Calculated properties

DFT-r2SCAN gives an O atom (bonded to 1 In and 2 Ga; 3.08 Å from the defect) at an O vacancy holding one H (charge -1; as H on metal; the missing O was bonded to 3 In; nearest metals In at 1.6 Å, In at 2.1 Å, In at 2.2 Å, Ga at 2.9 Å and Ga at 3.5 Å) in amorphous InGaZnO4 cooled from the melt at 3 K/ps (remark: not checked against measurements; a learned potential made the glass; metals trap two of the electrons, and in HSE06 such forms are almost never as stable as charge +1; without the cell's charged background, about 0.2 eV higher per unit of positive charge; with the core hole its sign may differ) an initial-state chemical shift of the O 1s binding energy from its mean in the defect-free film of -0.55 eV and an O 1s binding energy shift without final-state effects, relative to the same atom in the absence of the defect of 0.03 eV.
DFT-r2SCAN gives an O atom (bonded to 1 Ga and 3 Zn; 2.78 Å from the defect) at an O vacancy (charge +2; the missing O was bonded to 1 Ga and 2 Zn; nearest metals Zn at 2.5 Å, Zn at 2.5 Å, Ga at 2.9 Å, Ga at 3.1 Å and Ga at 3.4 Å) in gallium zinc oxide (amorphous, 1 Ga per 2 Zn) (remark: not checked against measurements; a learned potential made the glass; includes a lasting rearrangement of the glass; without the cell's charged background, about 0.2 eV higher per unit of positive charge; with the core hole its sign may differ) an initial-state chemical shift of the O 1s binding energy from its mean in the defect-free film of 0.55 eV and an O 1s binding energy shift without final-state effects, relative to the same atom in the absence of the defect of 0.30 eV.
DFT-r2SCAN gives an O atom (bonded to 1 In and 2 Zn; 3.59 Å from the defect) at interstitial H (charge -1; as H on metal; nearest metals Zn at 1.6 Å, In at 1.9 Å, Zn at 2.7 Å, Zn at 2.8 Å and Zn at 2.8 Å) in indium zinc oxide (amorphous, 1 In per 2 Zn) (remark: not checked against measurements; a learned potential made the glass; the structure isn't a minimum in HSE06; usually not the lowest form at this charge; without the cell's charged background, about 0.2 eV higher per unit of positive charge; with the core hole its sign may differ) an initial-state chemical shift of the O 1s binding energy from its mean in the defect-free film of 0.18 eV and an O 1s binding energy shift without final-state effects, relative to the same atom in the absence of the defect of 0.12 eV.
DFT-r2SCAN gives an O atom (bonded to 2 In and 2 Zn; 2.91 Å from the defect) at interstitial H (charge +1; as a hydroxyl; nearest metals Zn at 2.3 Å, Zn at 2.6 Å, In at 2.6 Å, In at 2.6 Å and Ga at 2.8 Å) in amorphous In-Ga-Zn-O (In:Ga:Zn = 5:1:3) (remark: not checked against measurements; a learned potential made the glass; without the cell's charged background, about 0.2 eV higher per unit of positive charge; with the core hole its sign may differ) an initial-state chemical shift of the O 1s binding energy from its mean in the defect-free film of -0.14 eV and an O 1s binding energy shift without final-state effects, relative to the same atom in the absence of the defect of 0.03 eV.
DFT-r2SCAN predicts that an O atom (bonded to 1 In and 3 Zn; to 3 Zn without the defect; 3.71 Å from the defect) at interstitial H (charge -1; as a hydroxyl; nearest metals Zn at 2.4 Å, In at 2.5 Å, Zn at 2.6 Å, In at 2.6 Å and Zn at 2.8 Å) in amorphous In-Zn oxide (In:Zn = 1:3) (remark: not checked against measurements; a learned potential made the glass; metals trap two of the electrons, and in HSE06 such forms are almost never as stable as charge +1; includes a lasting rearrangement of the glass; without the cell's charged background, about 0.2 eV higher per unit of positive charge; with the core hole its sign may differ) has an initial-state chemical shift of the O 1s binding energy from its mean in the defect-free film of -0.15 eV and an O 1s binding energy shift without final-state effects, relative to the same atom in the absence of the defect of -0.06 eV.
DFT-r2SCAN gives an O atom (bonded to 3 In and 1 Zn; 3.26 Å from the defect) at an O vacancy holding one H (charge +1; as H on metal; the missing O was bonded to 3 In; nearest metals In at 2.0 Å, In at 2.1 Å, In at 2.8 Å, In at 3.3 Å and In at 3.7 Å) in indium zinc oxide (amorphous, 2 In per 1 Zn) (remark: not checked against measurements; a learned potential made the glass; without the cell's charged background, about 0.2 eV higher per unit of positive charge; with the core hole its sign may differ) an initial-state chemical shift of the O 1s binding energy from its mean in the defect-free film of 0.38 eV and an O 1s binding energy shift without final-state effects, relative to the same atom in the absence of the defect of 0.13 eV.
DFT-r2SCAN gives an O atom (bonded to 1 Ga and 2 Zn; 3.58 Å from the defect) at an O vacancy (charge 0; the missing O was bonded to 1 In and 3 Zn; nearest metals Zn at 1.5 Å, Zn at 1.7 Å, In at 1.9 Å, Zn at 2.5 Å and Zn at 3.6 Å) in amorphous In-Ga-Zn oxide (In:Ga:Zn = 1:1:4) (remark: not checked against measurements; a learned potential made the glass; with the core hole its sign may differ) an initial-state chemical shift of the O 1s binding energy from its mean in the defect-free film of -0.25 eV and an O 1s binding energy shift without final-state effects, relative to the same atom in the absence of the defect of -0.04 eV.
DFT-r2SCAN predicts that an O atom (bonded to 3 In and 1 Zn; 2.60 Å from the defect) at interstitial H (charge -1; as H on metal; nearest metals In at 1.8 Å, In at 2.1 Å, Zn at 2.2 Å, Zn at 2.8 Å and Ga at 3.0 Å) in amorphous In-Ga-Zn-O (In:Ga:Zn = 4:1:1) (remark: not checked against measurements; a learned potential made the glass; the structure isn't a minimum in HSE06; usually not the lowest form at this charge; without the cell's charged background, about 0.2 eV higher per unit of positive charge; with the core hole its sign may differ) has an initial-state chemical shift of the O 1s binding energy from its mean in the defect-free film of 0.44 eV and an O 1s binding energy shift without final-state effects, relative to the same atom in the absence of the defect of -0.22 eV.